DFT results

Within r²SCAN and HSE06, EuYSi4N7 [P63mc] (remark: has imaginary modes) is found to have a high-frequency dielectric constant of 4.79, an index of refraction of 2.19, a Δn of 0.002, a reflectance in the transparent region below the gap of 0.139, an electronic polarizability of 20.4 Å³ per formula unit and a maximum polar-mode LO frequency ωLO of 1072 1/cm.
Within r2SCAN, Ca10Si3O12(SO4)3F2 [P-6] (remark: has imaginary modes) is found to have a high-frequency dielectric constant of 2.78, a lattice contribution to the static dielectric constant of 7.37, an index of refraction of 1.67, a Δn of 0.007, a reflectance in the transparent region below the gap of 0.063 and an electronic polarizability of 47.2 Å³ per formula unit.
Y3NbO7 [P-1] was studied in r2SCAN, where its high-frequency dielectric constant equals 4.43, its lattice contribution to the static dielectric constant equals 33.2, its index of refraction equals 2.10, its Δn equals 0.074, its reflectance in the transparent region below the gap equals 0.127 and its electronic polarizability equals 18.6 Å³ per formula unit.
Rb2U3O8(TeO3)2 [P-1] was studied in HSE06, where its high-frequency dielectric constant equals 3.29, its index of refraction equals 1.81, its Δn equals 0.242, its reflectance in the transparent region below the gap equals 0.084 and its electronic polarizability equals 39.3 Å³ per formula unit.
Sr3Lu4O9 [R32] was studied in r2SCAN (remark: has imaginary modes), where its high-frequency dielectric constant equals 3.75, its index of refraction equals 1.94, its Δn equals 0.034, its reflectance in the transparent region below the gap equals 0.102, its electronic polarizability equals 28.0 Å³ per formula unit and its maximum polar-mode LO frequency ωLO equals 680 1/cm.
Within HSE06, NaInP2O7 [P21/c] is found to have a high-frequency dielectric constant of 2.55, an index of refraction of 1.60, a Δn of 0.023, a reflectance in the transparent region below the gap of 0.053 and an electronic polarizability of 11.4 Å³ per formula unit.
Within r²SCAN+U and HSE06, NaCrGe2O6 pyroxene is found to have a high-frequency dielectric constant of 3.41, a lattice contribution to the static dielectric constant of 4.85, an index of refraction of 1.85, a Δn of 0.029, a reflectance in the transparent region below the gap of 0.089 and an electronic polarizability of 12.2 Å³ per formula unit.
Within HSE06, SrGa2Se2S2 [Cccm] is found to have a high-frequency dielectric constant of 5.18, an index of refraction of 2.28, a Δn of 0.321, a reflectance in the transparent region below the gap of 0.152 and an electronic polarizability of 24.3 Å³ per formula unit.
BaYCuS3 [Cmcm] was studied in r2SCAN, where its high-frequency dielectric constant equals 6.03, its lattice contribution to the static dielectric constant equals 8.09, its index of refraction equals 2.46, its Δn equals 0.159, its reflectance in the transparent region below the gap equals 0.178 and its electronic polarizability equals 20.8 Å³ per formula unit.
AgBF4 [Pnma] was studied in HSE06, where its high-frequency dielectric constant equals 2.17, its index of refraction equals 1.47, its Δn equals 0.003, its reflectance in the transparent region below the gap equals 0.037 and its electronic polarizability equals 4.73 Å³ per formula unit.
Sr2Ir(OH)8 [P21/c] was studied in HSE06, where its high-frequency dielectric constant equals 3.02, its index of refraction equals 1.74, its Δn equals 0.030, its reflectance in the transparent region below the gap equals 0.073 and its electronic polarizability equals 17.4 Å³ per formula unit.
Within HSE06, BaSb2O6 [P-31m] is found to have a high-frequency dielectric constant of 3.13, an index of refraction of 1.77, a Δn of 0.129, a reflectance in the transparent region below the gap of 0.077 and an electronic polarizability of 14.1 Å³ per formula unit.
Within r²SCAN+U and HSE06, Cs2KMn3F12 [C2/c] is found to have a high-frequency dielectric constant of 2.28, a lattice contribution to the static dielectric constant of 4.59, an index of refraction of 1.51, a Δn of 0.024, a reflectance in the transparent region below the gap of 0.041 and an electronic polarizability of 21.3 Å³ per formula unit.
BiNbO4 [I41/a] was studied in HSE06, where its high-frequency dielectric constant equals 5.47, its index of refraction equals 2.34, its Δn equals 0.109, its reflectance in the transparent region below the gap equals 0.161 and its electronic polarizability equals 11.5 Å³ per formula unit.
K2Be2Si6O15 [Cmc21] was studied in HSE06, where its high-frequency dielectric constant equals 2.30, its index of refraction equals 1.52, its Δn equals 0.006, its reflectance in the transparent region below the gap equals 0.042 and its electronic polarizability equals 23.9 Å³ per formula unit.
Within HSE06, FeAs2O [Pmc21] is found to have a high-frequency dielectric constant of 7.78, an index of refraction of 2.79, a Δn of 0.570, a reflectance in the transparent region below the gap of 0.223 and an electronic polarizability of 12.6 Å³ per formula unit.
Within r²SCAN and r²SCAN+rVV10, SrSnSe2 [Cm] (remark: has imaginary modes) is found to have a high-frequency dielectric constant of 12.0, an index of refraction of 3.47, a Δn of 0.730, a reflectance in the transparent region below the gap of 0.305, an electronic polarizability of 22.1 Å³ per formula unit and a maximum polar-mode LO frequency ωLO of 189 1/cm.
Within r²SCAN and HSE06, Gd3InO6 [Cmc21] is found to have a high-frequency dielectric constant of 4.01, a lattice contribution to the static dielectric constant of 11.7, an index of refraction of 2.00, a Δn of 0.070, a reflectance in the transparent region below the gap of 0.111 and an electronic polarizability of 17.2 Å³ per formula unit.
LiY(BH4)4 [P-42m] was studied in r²SCAN and r²SCAN+rVV10, where its high-frequency dielectric constant equals 2.52, its lattice contribution to the static dielectric constant equals 1.50, its index of refraction equals 1.59, its Δn equals 0.073, its reflectance in the transparent region below the gap equals 0.052 and its electronic polarizability equals 16.7 Å³ per formula unit.
Sr2BiScO6 [P21/c] was studied in HSE06, where its high-frequency dielectric constant equals 4.11, its index of refraction equals 2.03, its Δn equals 0.008, its reflectance in the transparent region below the gap equals 0.115 and its electronic polarizability equals 16.8 Å³ per formula unit.
O3-NaCoO2 [R-3m] was studied in HSE06, where its high-frequency dielectric constant equals 4.53, its index of refraction equals 2.13, its Δn equals 0.529, its reflectance in the transparent region below the gap equals 0.130 and its electronic polarizability equals 4.80 Å³ per formula unit.
Na6Be8O11 [P-1] was studied in r2SCAN, where its high-frequency dielectric constant equals 2.49, its lattice contribution to the static dielectric constant equals 7.17, its index of refraction equals 1.58, its Δn equals 0.043, its reflectance in the transparent region below the gap equals 0.050 and its electronic polarizability equals 20.4 Å³ per formula unit.
La4O4SeS2 [Amm2] was studied in r2SCAN, where its high-frequency dielectric constant equals 5.62, its lattice contribution to the static dielectric constant equals 11.8, its index of refraction equals 2.37, its Δn equals 0.468, its reflectance in the transparent region below the gap equals 0.165 and its electronic polarizability equals 32.7 Å³ per formula unit.
Sr3HfV2O9 [C2] was studied in r²SCAN+U and HSE06, where its high-frequency dielectric constant equals 4.90, its lattice contribution to the static dielectric constant equals 44.8, its index of refraction equals 2.21, its Δn equals 0.043, its reflectance in the transparent region below the gap equals 0.143 and its electronic polarizability equals 24.9 Å³ per formula unit.
Within HSE06, Bi2MgRuO6 [P21/c] is found to have a high-frequency dielectric constant of 6.37, an index of refraction of 2.52, a Δn of 0.175, a reflectance in the transparent region below the gap of 0.187 and an electronic polarizability of 19.0 Å³ per formula unit.
Within HSE06, Cd2Si2As3P [C2] is found to have a high-frequency dielectric constant of 10.2, an index of refraction of 3.19, a Δn of 0.034, a reflectance in the transparent region below the gap of 0.273 and an electronic polarizability of 33.4 Å³ per formula unit.
Within r²SCAN and r²SCAN+rVV10, Mg5TeSe4 [P3m1] is found to have a high-frequency dielectric constant of 4.43, a lattice contribution to the static dielectric constant of 2.48, an index of refraction of 2.10, a Δn of 0.020, a reflectance in the transparent region below the gap of 0.127 and an electronic polarizability of 34.9 Å³ per formula unit.
BaZn2Si2O7 [Cmcm] was studied in HSE06, where its high-frequency dielectric constant equals 2.77, its index of refraction equals 1.67, its Δn equals 0.044, its reflectance in the transparent region below the gap equals 0.062 and its electronic polarizability equals 14.9 Å³ per formula unit.
P2TeSe6 [R3] was studied in r²SCAN and r²SCAN+rVV10, where its high-frequency dielectric constant equals 10.3, its lattice contribution to the static dielectric constant equals 11.9, its index of refraction equals 3.21, its Δn equals 0.787, its reflectance in the transparent region below the gap equals 0.275 and its electronic polarizability equals 43.6 Å³ per formula unit.
Within HSE06, Ba5SrO6 [C2/m] is found to have a high-frequency dielectric constant of 3.62, an index of refraction of 1.90, a Δn of 0.003, a reflectance in the transparent region below the gap of 0.097 and an electronic polarizability of 27.5 Å³ per formula unit.
Within HSE06, Zn3Mn9O16 [P-4m2] is found to have a high-frequency dielectric constant of 4.58, an index of refraction of 2.14, a Δn of 0.261, a reflectance in the transparent region below the gap of 0.132 and an electronic polarizability of 39.9 Å³ per formula unit.
Within HSE06, W2MoSe2S4 [P3m1] is found to have a high-frequency dielectric constant of 10.6, an index of refraction of 3.25, a Δn of 1.448, a reflectance in the transparent region below the gap of 0.280 and an electronic polarizability of 31.9 Å³ per formula unit.